Computed values

According to HSE, a neutral chromium monovacancy in Co₂CrW (P4/mmm, #123) (32-atom supercell) has a density of states within about 0.4 eV of the Fermi level of 0.529 states/eV per atom.
At the BEEF-vdW level, SnNi₆Rh₈Ge (Cmmm, #65) (remark: doubtful: it includes the strain energy of another functional's geometry) shows a formation energy of -0.05 eV per atom.
At the MGGAC level, VTi₂WO₈ (Cmmm, #65) (remark: not the ground state) shows a density of states within about 0.4 eV of the Fermi level of 0.282 states/eV per atom, a spin polarisation near the Fermi level of 59.15 % and a largest spin moment on one atom of 2.089 μB.
At the TASK level, PbGe2Si5 (Fmm2) shows an onset of strong absorption (10 per μm) of 2.281 eV, a reflectance at 589 nm of 39.78 %, a refractive index at 589 nm of 4.410, an extinction coefficient at 589 nm of 0.152, a refractive index at 193 nm of 1.136 and an extinction coefficient at 193 nm of 2.740.